Calculated properties

With DFT-r2SCAN, we obtain for a neutral S vacancy defect (v_S) (site 1 of 4) in rhombohedral HgZn2S3 (R3) (24-atom supercell, elemental reference states) a defect formation energy of 1.82 eV.
With r2SCAN+rVV10, we obtain for a neutral O vacancy defect (v_O) (site 2 of 3) in tetragonal KLaFe2O6 (P4/mmm) (40-atom supercell, elemental reference states) a defect formation energy of 1.80 eV.
With DFT-r2SCAN, we obtain for a neutral C-on-Al antisite defect (C_Al) in hexagonal Cr4InAlC2 (P-6m2) (32-atom supercell, elemental reference states) (remark: doubtful: the cells may be in different spin or electronic states, so their differences needn't come from the stated change) a defect formation energy of 2.38 eV.
With DFT-r2SCAN, we obtain for a neutral In vacancy in In2Ga3P5 (I-4m2) (30-atom cell, from the pure elements) a defect formation energy of 4.35 eV.
Calculations on a neutral Ti vacancy (site 2 of 2) in WTi3O8 (P2/m) (24-atom cell, from the pure elements) with vdW-DF2 (remark: doubtful: it includes the strain energy of another functional's geometry) yield a defect formation energy of 6.89 eV.
Calculations on a neutral C vacancy defect (v_C) in orthorhombic Ge5Si2C (Cmm2) (32-atom supercell, elemental reference states) with DFT-r2SCAN (remark: doubtful: a label or description may not fit the structure that was computed) yield a defect formation energy of -0.33 eV.
Calculations on a neutral Mg vacancy defect (v_Mg) (3-fold site) in monoclinic CaMg2Al2N4 (Cm) (27-atom supercell, elemental reference states) with DFT (LDA) (remark: doubtful: it includes the strain energy of another functional's geometry) yield a defect formation energy of 5.76 eV.
With r2SCAN+D3(BJ), we obtain for a neutral As vacancy (next to 3 Al and 1 Ga) in Ga2AlB2As5 (R3m) (30-atom cell, from the pure elements) (remark: doubtful: it includes the strain energy of another functional's geometry) a defect formation energy of 3.14 eV.